Simulation summary

* the reaction MoOF4* → MoOF3* + F* on Mo(110) precovered with 10.7 F per nm², 1.12 nm² cell: rev-vdW-DF2 (remark: this method missed its lab check on clean surfaces' barriers; the layer rearranges into a higher form than its reference, and a lower one may exist; an adsorbed state may be short-lived; the layer has a lower arrangement that the search missed) reaction barrier measured from the adsorbed reactant 0.17 eV
* dissociation step *CHCCHCC → *CHCCHC + *C on the (100) facet of Ir: r²SCAN+rVV10//rev-vdW-DF2 (remark: the same calculation in rev-vdW-DF2 missed its lab check) reaction barrier measured from the adsorbed reactant 1.31 eV